First-principles data

monoclinic polymorph of HfO₂ (space group P21/c), polar-phase (101) in-plane lattice, ε∥ = +1%, this phase in its lowest-energy epitaxial orientation; r2SCAN+rVV10 (remark: the monoclinic phase is strongly distorted); effective coordination of Hf atoms 5.8; mean interatomic distance from Hf to its bonded neighbors 2.091 Å; effective coordination of O atoms 2.9; mean interatomic distance from O to its bonded neighbors 2.092 Å